First-principles data

formula	symmetry	case	theory	remark	surface energy [J/m²]	measured
NaCl-type tin selenide	-	(110) slab, 6.3 Å slab	PBEsol	-	0.56	-
alpha′-Ag3In	Pm-3m	(111) surface, 7.2 Å film	LDA	-	1.09	-
HfMnGe	P-62m, No. 189	(10-10) slab, 5.7 Å slab	r2SCAN	doubtful: it includes the strain energy of another functional's geometry	2.35	-
VW2Si6	C2/m, No. 12	(010) slab, 9.0 Å slab	PBEsol	-	2.50	-
Ru2Co3Si5	P4/mmm, No. 123	(110) slab, 4.1 Å slab	PBEsol	-	1.60	-
Ni3In2Bi2	C2/m	(001) surface, 15.4 Å film	PBE	doubtful: it includes the strain energy of another functional's geometry	0.53	-
tin dioxide	P3121, No. 152	(10-10) slab, 10.6 Å slab	r2SCAN	doubtful: it includes the strain energy of another functional's geometry	0.19	-
bcc Fe	Im-3m	(001) surface, 4.2 Å film	PET-OMat-S (machine-learned potential)	-	2.62	Fe (δ, Im-3m): mean surface energy = 2.22 J/m² (high temperature, printed temperature unit doubtful)
titanium dioxide-B	-	(100) slab, 11.7 Å slab	r²SCAN+rVV10	doubtful: it includes the strain energy of another functional's geometry	1.05	TiO2 (rutile, P42/mnm): mean surface energy = 2.2 J/m² (calorimetry)
CoNiGeSi	P21/m, No. 11	(010) slab, 8.1 Å slab	MACE-MPA-0 (machine-learned potential)	-	1.70	-
SrNi2Ge2	I4/mmm	(100) surface, 8.3 Å film	SevenNet-l3i5 (machine-learned potential)	-	0.69	-
monoclinic dicopper tin trisulfide	-	(010) slab, 11.4 Å slab	r²SCAN+rVV10	doubtful: it includes the strain energy of another functional's geometry	0.66	-
TaInSe2	P-6m2, No. 187	(11-20) slab, 8.5 Å slab	PBEsol	-	1.01	-
K4ZnAs2	R-3m	(11-20) surface, 11.4 Å film	PET-OMAD-S+D3(BJ) (machine-learned potential)	-	0.45	-
SrCd2PSb	P3m1	(11-20) surface, 6.8 Å film	vdW-DF-cx	-	0.75	-
Ni2TlS2	I4/mmm, No. 139	(101) slab, 10.7 Å slab	PET-MAD-S 1.6 (machine-learned potential)	-	0.44	-